{"formula": "LiNbPtZn", "sg": "F-43m", "xc": "r2SCAN meta-GGA", "static dielectric constant": 35.0}